Compound & Space group & Case & Method & Remark & Result \\
\hline
Sr7CaRu4Ga4 & R3m & - & r2SCAN & - & crystal density 4.270 g/cm^3; mean nearest-neighbor separation 2.845 Å; lattice parameter a 8.551 Å; lattice constant c 24.63 Å; avg. distance from Sr to its 6 NNs 3.241 Å; avg. distance from Ca to its 6 NNs 3.107 Å \\
Al1 In3 La4 Se8 & Cm & - & r2SCAN & - & ΔH_f -1.59 eV per atom \\
Pb1 Sn5 Te6 & C2/m & - & rev-vdW-DF2 & - & calculated energy gap between occupied and unoccupied states 0.084 eV \\
Li2RaSnSe4 & I-42m & - & PBEsol & - & m_e* 0.45 m_0 \\
Al2 Ge1 Mg1 N4 & I-42m & - & PBEsol & - & ΔH_f -1.04 eV per atom \\
Br6 K2 S1 & Fm-3m & - & WC & - & m_e* 0.29 m_0 \\
Cr2 La1 P2(101) & I4/mmm & d_slab = 7.1 Å & HSE03 & - & calculated bandgap 0.00 eV \\
strontium stannate & Imma & Y incorporated on the Sr sublattice (Y_{Sr}), 1 out of 6 & MS1 & doubtful: it includes the strain energy of another functional's geometry & energy of substitution -0.46 eV \\
Ca2HgSn & Fm-3m & (110) surface, 8.0 Å film & PBEsol & - & surface energy γ 0.71 J m⁻² \\
BaPbCl4 & P4/mmm & neutral Pb vacancy, 24-atom cell & PBEsol & doubtful & total spin magnetic moment of the cell 0.488 μB; largest local spin magnetic moment μ_spin 0.055 μB \\
CoNi2Cu5 & Pm & - & HISS & doubtful: the cells may be in different spin or electronic states, so their differences needn't come from the stated change & DOS near E_F (about ±0.4 eV) 0.226 states/eV per atom; DOS spin polarization near E_F -11.98 %; largest local spin magnetic moment μ_spin 2.241 μB \\
CoPTe & Pca21 & - & r2SCAN & - & cell volume per atom 16.6 Å³/atom \\